formula; space group; method; ion-clamped dielectric constant (r²SCAN); experimental value
Sr2TaSbO6; P21/c; r2SCAN meta-GGA; 5.58; -
RbH; Pm-3m, No. 221; r2SCAN meta-GGA; 3.05; -
YOI; P4/nmm, No. 129; r2SCAN meta-GGA; 4.46; -
Hg(SCN)2; C2/m, No. 12; r2SCAN meta-GGA; 3.59; -
rhombohedral PbZrO3; R3c, No. 161; r2SCAN meta-GGA; 5.51; PbZrO3 (Pbam): electronic permittivity 4.8
TlAuBr4; I4/mcm, No. 140; r2SCAN meta-GGA; 5.78; -
Ba3Pb5S8; R3m, No. 160; r2SCAN meta-GGA; 7.74; -
BiAsO4; I4_1/amd, No. 141; r2SCAN meta-GGA; 4.41; -
Sr2MgO2F2; I4/mmm; r2SCAN meta-GGA; 2.99; -
BaSrNH; R3m; r2SCAN meta-GGA; 5.75; -
Ba2BiScO6; Fm-3m, No. 225; r2SCAN meta-GGA; 4.62; -
LuSbO4; P2/c; r2SCAN meta-GGA; 3.99; -